Computed values

r2SCAN gives Hf2Ag (I4/mmm) a lowest optical phonon at the zone centre (negative if imaginary) of 106.6 cm⁻¹.

PBE gives CdZnSSe (P3m1) a lowest optical phonon at the zone centre (negative if imaginary) of 45.47 cm⁻¹.